Crystal  Space group  Case  Functional  Remark  Result
Cu2Al2TeSe3  C2  F on Se's site, site 4c at 0.25 0.26 0.75  r2SCAN with HSE06 band edges  -  luminescence band width at 300 K for capture of a hole by the defect with charge -1 0.30 eV
Y$_3$GaC (110) surface  #221  top layer a half-occupied layer of Y, then YGaC  r2SCAN  -  E$_{vac}$ − E$_F$ 2.30 eV
wurtzite AlN  P63mc  B on Al's site next to B on Al's site  HSE06  some electrons of B_Al–B_Al(-2) may be the host's own  metastable (−/2−) charge transition level above the VBM 4.74 eV; metastable (−/2−) charge transition level below the CBM 0.86 eV
monoclinic Ga$_2$O$_3$  -  Al–N complex (Al$_{\mathrm{Ga}}$–N$_{\mathrm{O}}$)  HSE06  Al_Ga–N_O(+3) has rearranged away from the named sites  pairing energy (Al$_{\mathrm{Ga}}^{×}$ + N$_{\mathrm{O}}^{•••}$ -> (Al$_{\mathrm{Ga}}$–N$_{\mathrm{O}}$)$^{•••}$, positive if bound) -0.07 eV
NbNi2Te2Se  P21/m  -  r2SCAN+rVV10  -  geometric thickness of one layer (without vdW radii) 3.81 Å; d$_{interlayer}$ (bulk) 6.75 Å; distance of closest approach between atoms of different layers 3.85 Å
GaSb  -  W interstitial migration, neutral charge state  RPA+ on HSE06's orbitals  At the highest saddle the closed shell isn't the lowest electronic state; If the spin changes on the way, to 2 unpaired electrons, the barrier in r2SCAN in the smaller cell could be as low as 1.24 eV; In r2SCAN, in the smaller cell, this record's own spin lies at only 1.50 eV at the highest saddle of the path with 2 unpaired electrons; If the spin changes on the way, to 4 unpaired electrons, the barrier in HSE06 could be as low as 1.10 eV  migration energy E$_m$ for 3D transport 1.72 eV
Y$_2$CdGe$_2$ (110) surface  #127  top layer Y, then 2 Cd and, on the other side, top layer Ge, then Y$_2$Ge$_2$  r2SCAN  -  mean surface energy γ 1.22 J/m2; mean direction-averaged surface stress (tensile positive) 1.4 N/m
Mg4P6N12S  I-43m  As on S's site  HSE06  -  (3+/+) charge transition level above the VBM 0.36 eV; (3+/+) charge transition level below the CBM 5.99 eV; (+/0) charge transition level above the VBM 1.13 eV; (+/0) charge transition level below the CBM 5.22 eV; (0/−) charge transition level above the VBM 2.39 eV; (0/−) charge transition level below the CBM 3.96 eV
NaBaPdH$_3$  #194  Na monovacancy, in equilibrium with the phases into which the crystal would decompose  r2SCAN with HSE06 band edges  -  formation energy at the VBM for charge state +3 1.22 eV; formation energy at the VBM for charge state +2 1.01 eV; formation energy at the VBM for charge state +1 0.73 eV; formation energy at the VBM for charge state 0 1.34 eV; formation energy at the VBM for charge state -1 2.03 eV
monoclinic HfO$_2$  -  Zr–Cu complex (Zr$_{\mathrm{Hf}}$–Cu$_{\mathrm{i}}$)  HSE06  -  pairing energy (Zr$_{\mathrm{Hf}}^{×}$ + Cu$_{\mathrm{i}}^{•••}$ -> (Zr$_{\mathrm{Hf}}$–Cu$_{\mathrm{i}}$)$^{•••}$, positive if bound) 0.08 eV; pairing energy (Zr$_{\mathrm{Hf}}^{×}$ + Cu$_{\mathrm{i}}^{••}$ -> (Zr$_{\mathrm{Hf}}$–Cu$_{\mathrm{i}}$)$^{••}$, positive if bound) 0.02 eV; pairing energy (Zr$_{\mathrm{Hf}}^{×}$ + Cu$_{\mathrm{i}}^{•}$ -> (Zr$_{\mathrm{Hf}}$–Cu$_{\mathrm{i}}$)$^{•}$, positive if bound) 0.02 eV; pairing energy (Zr$_{\mathrm{Hf}}^{×}$ + Cu$_{\mathrm{i}}$′ -> (Zr$_{\mathrm{Hf}}$–Cu$_{\mathrm{i}}$)′, positive if bound) 0.20 eV
4H-SiC  -  H–O complex (H$_{\mathrm{i}}$–O$_{\mathrm{i}}$)  HSE06  shallow levels aren't counted  highest charge state in which the defect is stable 1 e; lowest stable charge state -1 e
Ag$_2$CdO$_4$  #88  substitutional Li impurity at the Cd site, in equilibrium with the phases into which the crystal would decompose  r2SCAN with HSE06 band edges  -  formation energy (E$_F$ = E$_g$/2) 1.94 eV
Cu$_2$Ga$_2$Te$_3$S  #5  Te monovacancy, site 2a at 0 0.73 0  HSE06  further charges may be stable  (2+/0) charge transition level above the VBM 0.11 eV; (2+/0) charge transition level below the CBM 1.37 eV; (0/−) charge transition level above the VBM 0.98 eV; (0/−) charge transition level below the CBM 0.50 eV; (−/2−) charge transition level above the VBM 1.02 eV; (−/2−) charge transition level below the CBM 0.46 eV
NbSe$_2$  #194  -  r2SCAN+rVV10  -  energy per unit area required to peel a layer from the bulk 22.6 meV/Å²; exfoliation energy per atom 79 meV atom⁻¹; single-layer ionization energy (IE) 5.60 eV; E$_{vac}$ − E$_{CBM}$ (monolayer) 5.52 eV
Na$_2$PaBr$_6$  #136  -  r2SCAN+rVV10  -  local magnetic moment on Pa 0.97 Bohr magnetons
AlTaO$_4$  #60  substitutional W impurity at the Ta site  HSE06  -  (+/0) charge transition level above the VBM 3.36 eV; (+/0) charge transition level below the CBM 1.60 eV; (0/−) charge transition level above the VBM 3.88 eV; (0/−) charge transition level below the CBM 1.08 eV; (−/2−) charge transition level above the VBM 4.74 eV; (−/2−) charge transition level below the CBM 0.22 eV
ZnPtF$_6$ (11$\bar{2}$6) surface  #148  top layer 2 F (out of 3 F), then F (out of 3 F) and ZnPt, from the bulk band edges  r2SCAN  -  electron affinity χ 6.61 eV
BaSn$_5$ (11$\bar{2}$0) surface  #191  top layer BaSn$_5$, then BaSn$_5$  r2SCAN  -  half the trace of the surface stress tensor (tensile positive) 0.4 N/m
Co2Fe0.5V0.5Al  Fm-3m  random alloy  r2SCAN  -  ΔH$_{mix}$ 9.1 meV atom⁻¹; regular-solution coefficient of the mixing energy 0.145 eV per shared site; total spin moment per atom 0.87 μB/atom; mass density 7.13 g/cm³; volume expansion relative to Vegard's rule 0.3 %
Te$_2$Se  #186  substitutional Cl impurity at the Se site  r2SCAN+rVV10 with HSE06 band edges  -  (+/0) charge transition level above the VBM 0.80 eV; (+/0) charge transition level below the CBM 0.00 eV
Al$_2$CS  #122  Al monovacancy  HSE06  further charges may be stable  (3+/2+) charge transition level above the VBM 0.31 eV; (3+/2+) charge transition level below the CBM 2.22 eV; (2+/+) charge transition level above the VBM 0.88 eV; (2+/+) charge transition level below the CBM 1.65 eV; (+/−) charge transition level above the VBM 1.33 eV; (+/−) charge transition level below the CBM 1.19 eV
Cs$_3$CoBr$_5$ (110) surface  #140  top layer Cs, then 2 Br, from the bulk band edges  r2SCAN+U+rVV10  -  valence band maximum below the vacuum level 5.84 eV
Cr$_3$AlB$_4$ (010) surface  #47  top layer CrAlB$_2$, then Cr$_2$B$_2$ and, on the other side, top layer Cr$_2$B$_2$, then CrAlB$_2$  r2SCAN  -  mean surface energy γ 3.14 J/m2; mean direction-averaged surface stress (tensile positive) 3.2 N/m
LiBH4·H2O  P21/c  -  r2SCAN+rVV10  -  energy per unit area required to peel a layer from the bulk 18.7 meV/Å²; exfoliation energy per atom 31 meV atom⁻¹; single-layer ionization energy (IE) 7.60 eV; E$_{vac}$ − E$_{CBM}$ (monolayer) 0.77 eV
Ta3Zn3N  Fd-3m  neutral N vacancy, N-rich  r2SCAN  -  energy of formation 3.14 eV
Ba4Nb3O12  P63mc  (10-10) surface, ending in half a plane of O over Ba2Nb2O2  r2SCAN  -  E$_{vac}$ − E$_F$ 6.00 eV
AcCl$_3$  #176  interstitial Li atom, in the growth that favours it most  r2SCAN+rVV10 with HSE06 band edges  further charges may be stable  formation energy (E$_F$ = E$_g$/2) -1.75 eV
MgAl$_2$Se$_4$  #166  substitutional Li impurity at the Mg site  r2SCAN+rVV10 with HSE06 band edges  further charges may be stable  (0/−) charge transition level above the VBM 0.64 eV; (0/−) charge transition level below the CBM 1.44 eV
τ-Co$_{23}$B$_6$  -  dilute Cu dopant  r2SCAN  it replaces Co  solution energy E$_{sol}$ at solute saturation 0.07 eV; volume change 0.2 Å³ per solute atom
MgTi$_2$O$_2$(PO$_4$)$_2$  #14  substitutional Er impurity at the Mg site  r2SCAN with HSE06 band edges  further charges may be stable; 4f levels left out  (+/0) charge transition level above the VBM 3.90 eV; (+/0) charge transition level below the CBM 1.16 eV
Ge(TeO$_3$)$_2$ (011) surface  #14  top layer O, then Te and O, from the bulk band edges  r2SCAN  -  valence band maximum below the vacuum level 7.01 eV
Mg$_2$CdS$_3$  #43  interstitial S  r2SCAN with HSE06 band edges  -  (2+/+) charge transition level above the VBM 0.46 eV; (2+/+) charge transition level below the CBM 3.11 eV; (+/0) charge transition level above the VBM 0.65 eV; (+/0) charge transition level below the CBM 2.92 eV; (0/2−) charge transition level above the VBM 3.32 eV; (0/2−) charge transition level below the CBM 0.25 eV